DFT results

| Compound | System | Functional | Remark | Result |
|---|---|---|---|---|
| Ir(111) with adsorbed ZnCl2 | - | optB88-vdW//rev-vdW-DF2 | the same calculation in rev-vdW-DF2 missed its lab check | energy of adsorption (negative = exothermic) -1.76 eV; energy of formation from Zn(s), HCl(g) and H2(g) -2.63 eV |
| RuCp2 adsorbed on Ru(0001), with a quarter layer of O in hcp hollows (2×2) | coverage 0.99 per nm², intact | r²SCAN+rVV10 | not checked against measurements | adsorption energy, defined as E(adsorbate/surface) − E(surface) − E(free adsorbate) -1.08 eV |
| AsH3 over W(110) half covered by a (2×1) O adlayer in threefold hollows | coverage 0.88 × 10¹⁴ cm⁻², molecular state | rev-vdW-DF2 | not checked against measurements; at best metastable, as a reacted form is lower in r2SCAN+rVV10 | adsorption energy, defined as E(adsorbate/surface) − E(surface) − E(free adsorbate) -0.79 eV |
| SiH3(NMe2) adsorbed on bare hexagonal La2O3(0001) | coverage 0.83 per nm², intact | RPBE-D3//r²SCAN+rVV10 | not checked against measurements | adsorption energy, defined as E(adsorbate/surface) − E(surface) − E(free adsorbate) -0.84 eV |
| SiH4 on unpassivated GaAs(110) | coverage 0.74 × 10¹⁴ cm⁻², molecular state | RPA@PBEsol//r²SCAN+rVV10 | not checked against measurements | adsorption energy, defined as E(adsorbate/surface) − E(surface) − E(free adsorbate) -0.23 eV |
| PF5 adsorbed on silanol-terminated α-cristobalite SiO2(101), 4.9 single (non-geminal) silanols per nm² | coverage 0.61 × 10¹⁴ cm⁻², molecular state | rev-vdW-DF2//r²SCAN+rVV10 | the same calculation in r2SCAN+rVV10 missed its lab check; at best metastable, as a reacted form is lower in r2SCAN+rVV10 | adsorption energy, defined as E(adsorbate/surface) − E(surface) − E(free adsorbate) -0.44 eV |
| Rh(111) with adsorbed ZnF2 | - | RPBE//rev-vdW-DF2 | the same calculation in rev-vdW-DF2 missed its lab check; some starts fell apart, so it may be short-lived | energy of adsorption (negative = exothermic) -0.68 eV; energy of formation from Zn(s), HF(g) and H2(g) -0.52 eV |
| CH3NH2 on the mixed aluminum/cobalt-terminated CoAl (110) surface | - | RPBE//rev-vdW-DF2 | the same calculation in rev-vdW-DF2 missed its lab check | energy of adsorption (negative = exothermic) -0.49 eV; formation energy (gas-phase references: CH4, NH3, H2) 0.67 eV |
| B2H6 adsorbed on TiN(111), with a full layer of O in the places of the next N, and H on one O in three | coverage 1.08 per nm², intact | vdW-DF2 | not checked against measurements; an idealized termination | adsorption energy, defined as E(adsorbate/surface) − E(surface) − E(free adsorbate) -0.34 eV |
| CoCp2 adsorbed on β-Si3N4(0001) with 6.0 F and 6.0 NH per nm² | coverage 0.67 × 10¹⁴ cm⁻², molecular state | ωB97M-V//r²SCAN+rVV10 | not checked against measurements | adsorption energy, defined as E(adsorbate/surface) − E(surface) − E(free adsorbate) -0.59 eV |
| CHCCHCCF2 on Al-terminated θ-CuAl2(001) | - | RPBE//rev-vdW-DF2 | the same calculation in rev-vdW-DF2 missed its lab check | energy of adsorption (negative = exothermic) -2.93 eV; formation energy (gas-phase references: CH4, HF, H2) 8.77 eV |
| WF6 adsorbed on hydroxylated monoclinic HfO2(-111), with 2.3 terminal OH, 2.3 bridging OH and 2.3 H2O per nm² | coverage 0.76 per nm², intact | rev-vdW-DF2//r²SCAN+rVV10 | not checked against measurements; a bond of the surface opens | adsorption energy, defined as E(adsorbate/surface) − E(surface) − E(free adsorbate) -1.97 eV |